DFT results

Formula, Case, Functional, Remark, Reaction energy with reactants and products at infinite separation [eV], "ΔE_rxn (separated reactants → separated products, best site found) [eV]", "Energy of the adsorbed products relative to the separated reactants, prior to desorption [eV]", E_des of the gas-phase product [eV]
α-cristobalite SiO2(101) with 4.9 single silanols per nm², "reaction O-GaEt2* + N2H4 → O-GaEt(NHNH2)* + C2H6 (co-reactant's ligand exchange; following O-H* + GaEt3 → O-GaEt2* + C2H6; the grafted Ga is bonded to one O and one OH of the surface), 1.63 nm² cell", rev-vdW-DF2//r2SCAN+rVV10, not checked against measurements, -0.61, -0.75, -0.89, 0.27